When rubidium sodium lanthanum bromide (Rb2NaLaBr6) (space group P21/c) is calculated with r²SCAN+rVV10, the bromine 4p band centre (filled states only, valence band top at zero) is -0.72 eV.
When La2PdAu3Zn4 (space group P-4m2) is calculated with r²SCAN, the imaginary dielectric function ε2 (interband only) at 0.5 eV is 96, the imaginary dielectric function ε2 (interband only) at 0.75 eV is 66, the imaginary dielectric function ε2 (interband only) at 1 eV is 43, the imaginary dielectric function ε2 (interband only) at 1.25 eV is 27, the imaginary dielectric function ε2 (interband only) at 1.5 eV is 17 and the imaginary dielectric function ε2 (interband only) at 2 eV is 11.
When K2LiCrH6 (space group P-3m1) is calculated with r²SCAN, the largest on-site spin moment (sphere-integrated) is 2.13 μ_B.
When Cl2CuF2Rb2 (space group I4/mmm) is calculated with r²SCAN+U, the energy above the convex hull is 54 meV per atom and the theoretical density is 3.78 g/cm^3.
When strontium nickel oxide (Sr4NiO6) (space group R-3c) is calculated with r²SCAN+U, the electron band mass is 3.90 m₀.
When barium bismuth zinc oxide (Ba3Bi2ZnO9) (space group P-3m1) is calculated with r²SCAN, the solar absorptance αs (opaque) is 83 %, the light transmittance τv of a 10 nm layer is 79 %, the hyperbolic bandwidth is 0.00 eV and the mean interband ε″ (800–2500 nm) is 2.3.
When Rh7Sn intermetallic (space group Fm-3m) is calculated with r²SCAN, the density of states at the Fermi level with spin-orbit coupling is 0.92 per eV per atom.
We ran HSE06 on chromium vanadium sulfide (CrV4S8) (space group P63/mmc) and found that its calculated bandgap is 0.96 eV.
When MnAmSbO6 (space group P-31c) is calculated with r²SCAN+U, the electron band mass is 3.10 m₀.
We ran r²SCAN on barium cerium manganese sulfide (BaCe2MnS5) (space group I4/mcm) and found that its mean Ba Bader volume is 26.5 Å³, its mean Ce Bader volume is 19.7 Å³, its mean Mn Bader volume is 12.8 Å³ and its mean S Bader volume is 27.6 Å³.
When copper indium tin selenide (CuInSnSe4) (space group I-4) is calculated with r²SCAN+rVV10 shifted to the HSE06 gap, the calculated E_onset − Eg is 0.02 eV, the absorption threshold for vertical transitions at α = 10 μm⁻¹ is 2.12 eV, the direct absorption coefficient at 589 nm is 9.6 per μm and the ideal solar cell efficiency η (thickness L = 0.5 μm, direct absorption) is 31.7 %.
We ran r²SCAN+U+rVV10 on Rb2PbMnCl6 (space group Fm-3m) and found that its energy above the convex hull is 47 meV per atom, its theoretical density is 3.58 g/cm^3 and its formation energy with SOC is -1.768 eV atom⁻¹.
We ran r²SCAN on Ba3Pd2Cu2 intermetallic (space group C2/m) and found that its Cu–Cu nearest-neighbor distance is 2.51 Å, its NN Pd–Cu separation is 2.59 Å and its NN Ba–Cu separation is 3.21 Å.
When AcF2I (space group P-3m1) is calculated with r²SCAN+rVV10, the NN Ac–F separation is 2.51 Å and the NN Ac–I separation is 3.42 Å.
When FeN2Se2 (space group C2/m) is calculated with r²SCAN+rVV10, the local magnetic moment on Fe is 1.88 μ_B and the local magnetic moment on Se is -0.04 μ_B.
We ran r²SCAN+U on Mn4(P4O13)(PO4)(P2O7) (space group P-1) and found that its mean net atomic charge of Mn from Bader analysis is 2.02 e, its mean net atomic charge of P from Bader analysis is 3.89 e and its mean net atomic charge of O from Bader analysis is -1.47 e.